Simulation summary

Conduction electrons in Zn₂SnF₆ in P3̄1m was studied in r2SCAN with spin–orbit coupling, where its S at carrier concentration 1e+18 cm⁻³ and T = 900 K equals -567 μV K⁻¹, its S at carrier concentration 1e+19 cm⁻³ and T = 900 K equals -370 μV K⁻¹, its S at carrier concentration 1e+20 cm⁻³ and T = 900 K equals -185 μV K⁻¹ and its S at carrier concentration 1e+21 cm⁻³ and T = 900 K equals -86 μV K⁻¹.

Within HSE06 with spin–orbit coupling, p-type conduction in Te₃SeO₈ in P1̄ is found to have a S at carrier concentration 1e+18 cm⁻³ and T = 900 K of 756 μV K⁻¹, a S at carrier concentration 1e+19 cm⁻³ and T = 900 K of 558 μV K⁻¹, a S at carrier concentration 1e+20 cm⁻³ and T = 900 K of 359 μV K⁻¹ and a S at carrier concentration 1e+21 cm⁻³ and T = 900 K of 163 μV K⁻¹.

Conduction electrons in YTe₂ in P4/nmm was studied in r2SCAN with spin–orbit coupling (remark: The undoped crystal's own electrons and holes change the coefficient by 10 μV/K or more up to 10²¹ per cm³ at 300 K, up to 10²¹ at 600 K and up to 10²¹ at 900 K, and the second set's often at heavier doping and lower temperature too. Those values, of which some even have their sign reversed, hang on the overlap, and on giving electrons and holes the same relaxation time. r2SCAN can close a real gap), where its S at carrier concentration 1e+18 cm⁻³ and T = 900 K equals 2 μV K⁻¹, its S at carrier concentration 1e+19 cm⁻³ and T = 900 K equals 2 μV K⁻¹, its S at carrier concentration 1e+20 cm⁻³ and T = 900 K equals 2 μV K⁻¹ and its S at carrier concentration 1e+21 cm⁻³ and T = 900 K equals 2 μV K⁻¹.

Conduction electrons in Ag₂InBSe₄ in I4̄ was studied in r2SCAN with spin–orbit coupling, where its S at carrier concentration 1e+18 cm⁻³ and T = 900 K equals -367 μV K⁻¹, its S at carrier concentration 1e+19 cm⁻³ and T = 900 K equals -189 μV K⁻¹ and its S at carrier concentration 1e+20 cm⁻³ and T = 900 K equals -68 μV K⁻¹.